Calculated properties

Within r2SCAN on r2SCAN+rVV10 geometries, a free-standing (100) film of 8 cation layers cut from body-centred tetragonal (P42/mnm) ZnO (indexed on a 5.5 × 5.5 × 3.3 Å cell, bare) (remark: not checked against measurements) is found to have an E_surf (mean of both faces) of 0.77 J/m2, a formation energy E_f with respect to bulk wurtzite (P63mc) of 172.3 meV per cation, an energy of the crystal that it was cut from relative to the bulk wurtzite (P63mc) phase of 65.5 meV per cation and an absolute electrostatic potential energy difference between the vacuum regions on either side of the slab of 0.01 eV.

Within one-shot HSE06 on r2SCAN+rVV10 orbitals and geometries, a freestanding rutile-type SnO₂ (P42/mnm) nanosheet with (001) faces and a thickness of 5 cation layers (bare) (remark: not checked against measurements) is found to have an E_surf (mean of both faces) of 2.13 J/m2 and an energy with the rutile-structured bulk (P42/mnm) taken as zero of 1198.3 meV per cation.

a free-standing (001) film of 6 cation layers cut from anatase (I41/amd) TiO2 (at +2% biaxial strain, bare) was studied in HSE06 on r2SCAN+rVV10 geometries (remark: not checked against measurements), where its E_surf (mean of both faces, relative to the equally strained crystal) equals 1.12 J/m2 and its absolute electrostatic potential energy difference between the vacuum regions on either side of the slab equals 0.00 eV.

an unsupported 8-cation-layer (010) slab cleaved from ferroelectric o-ZrO₂ (Pca21) (polar axis c, with 2 H2O taken up on each face per 27 Å² cell) was studied in PBEsol on r2SCAN+rVV10 geometries (remark: the same calculation in r2SCAN+rVV10 missed its lab check), where its E_surf (mean of both faces, relative to the crystal and free H2O at 0 K) equals -0.17 J/m2 and its E_ads per H₂O on the clean slab (negative if exothermic) equals -1.575 eV.

Within one-shot HSE06 on r2SCAN+rVV10 orbitals and geometries, a vacuum-separated Hf₀.₅Zr₀.₅O₂ (001) slab containing 6 cation planes and constructed from the antipolar orthorhombic structure (space group Pbca) (indexed on a 10.0 × 5.2 × 5.1 Å cell, Hf and Zr in alternate planes, at -1.5% biaxial strain, bare) (remark: not checked against measurements) is found to have an E_surf (mean of both faces, relative to the equally strained crystal) of 1.70 J/m2, an energy relative to the unstrained bulk monoclinic (P21/c) phase of 528.2 meV per cation and an energy of the corresponding bulk at the same strain with respect to unstrained monoclinic (P21/c) bulk of 76.8 meV per cation.

Within LDA on r2SCAN+rVV10 geometries, a free-standing (010) film of 6 cation layers cut from polar orthorhombic (Pca21) HfO2 (polar axis c, with 2 × (O replaced by NH) on each face per 26 Å² cell) (remark: not checked against measurements) is found to have an E_surf (mean of both faces, relative to the crystal and free NH3 and H2O at 0 K) of 3.26 J/m2, an E_rel w.r.t. bulk monoclinic P21/c, NH₃(g) and H₂O(g) at 0 K of 940.9 meV per cation, an energy of the uncleaved crystal above the bulk monoclinic phase (space group P21/c) of 48.6 meV per cation and a reaction energy relative to the bare film per O replaced by NH, with NH₃ consumed and H₂O released (negative if favorable) of 0.926 eV.

Within RPBE//rev-vdW-DF2, the (113) surface of TiSi2 [Fddd] (outer planes as cut: Si/Si/Si/Ti at depths of 0.0/0.2/0.8/1.0 Å, axes: 4.8 × 8.3 × 8.5 Å) (remark: not checked against measurements) is found to have an E_surf (at mid-range chemical potentials) of 1.62 J/m2.

A (112)-oriented surface of Al₃V [I4/mmm, tetragonal] (axes: 3.8 × 3.8 × 8.3 Å) was studied in r2SCAN+rVV10//rev-vdW-DF2 (remark: not checked against measurements), where its E_surf equals 1.79 J/m2.

A (011)-oriented surface of IrSi [Pnma, orthorhombic] (outer planes as cut: Si2/Si2/Ir2/Ir2 at depths of 0.0/1.1/1.9/2.1 Å, axes: 5.6 × 3.3 × 6.3 Å) was studied in optB88-vdW//rev-vdW-DF2 (remark: not checked against measurements), where its E_surf (at mid-range chemical potentials) equals 2.25 J/m2.

Within one-shot HSE06 on r2SCAN+rVV10 orbitals and geometries, an unsupported MgO(100) film (NaCl structure, Fm-3m, 8 cation layers) (2×2 cell, with 1 × (O replaced by 2 Cl) on each face per 35 Å² cell) (remark: not checked against measurements) is found to have an E_surf (mean of both faces, relative to the crystal and free HCl and H2O at 0 K) of 0.85 J/m2, an energy relative to the bulk rock salt (Fm-3m) phase and free HCl and H2O at 0 K of 115.9 meV per cation, a ΔE per O → 2 Cl exchange vs. the bare slab (HCl in, H₂O out, negative if favorable) of -0.290 eV and an ionization energy shift with respect to the bare film (referenced to the bulk band edge, average of both faces) of 3.15 eV.

Within RPBE//rev-vdW-DF2, the (213) surface of NbAl3 [I4/mmm] (outer planes as cut: Nb/Al/Al/Al at depths of 0.0/0.4/0.7/1.1 Å, axes: 3.8 × 3.8 × 8.6 Å) (remark: not checked against measurements) is found to have an E_surf (at mid-range chemical potentials) of 2.24 J/m2.

Within rev-vdW-DF2, a (110)-oriented surface of Mo₅Si₃ [I4/mcm, tetragonal] (outer planes as cut: Si/Mo2/Si2/Mo2 at depths of 0.0/0.1/1.1/2.1 Å, axes: 9.7 × 9.7 × 4.9 Å) (remark: not checked against measurements) is found to have an E_surf (at mid-range chemical potentials) of 2.83 J/m2, an E_surf (Si-poor limit) of 2.86 J/m2 and an E_surf (Si-rich limit) of 2.79 J/m2.

Within LDA on r2SCAN+rVV10 geometries, the 6-cation-layer free-standing (10-10) slab of hexagonal wurtzite AlN (P63mc) (2×1 cell, with 2 HF taken up on each face per 31 Å² cell) (remark: not checked against measurements) is found to have an E_surf (mean of both faces, relative to the crystal and free HF at 0 K) of -1.33 J/m2, a ΔE vs. bulk WZ (P63mc) + free HF at 0 K of -213.6 meV per cation and an E_ads per HF on the clean slab (negative if exothermic) of -3.653 eV.

The (40-43) surface of Ru [P63/mmc] (unreconstructed, terrace ending in a close pair of planes, vicinal to (10-11), lowest-energy edge termination in PBEsol, whose least coordinated atom is Ru with 8 neighbours) was studied in r2SCAN+rVV10 on rescaled PBEsol geometries (remark: not checked against measurements), where its E_surf equals 3.59 J/m2.

Within PBEsol on r2SCAN+rVV10 geometries, a free-standing α-Al₂O₃(11-20) slab (corundum, R-3c) with 6 cation layers (indexed on a 4.8 × 4.8 × 13.0 Å cell, with 2 HF taken up on each face per 36 Å² cell) (remark: not checked against measurements) is found to have an E_surf (mean of both faces, relative to the crystal and free HF at 0 K) of -0.02 J/m2, an energy with respect to the bulk α phase (corundum, R-3c) and gas-phase HF at 0 K of -4.0 meV per cation and an E_ads per HF on the clean slab (negative if exothermic) of -2.416 eV.

A (100)-oriented surface of AlRu [Pm-3m, cubic] (outer planes as cut: Al/Ru/Al/Ru at depths of 0.0/1.5/3.0/4.5 Å) was studied in optB88-vdW//rev-vdW-DF2 (remark: not checked against measurements), where its E_surf (at mid-range chemical potentials) equals 1.65 J/m2.